DFT results

- In3Sr in P63/mmc, hexagonal: r2SCAN meta-GGA electrons per atom (filled shells, In 5s) 1.3, band centre from the Fermi level (filled shells, In 5s) -4.85 eV, electrons per atom (filled shells, In 5p) 2.1, band centre from the Fermi level (filled shells, In 5p) -2.47 eV
- Ba8BiP4 in C2/m, monoclinic: r2SCAN+rVV10 electrons per atom (filled shells, P 3p) 5.0, band centre from the Fermi level (filled shells, P 3p) -1.53 eV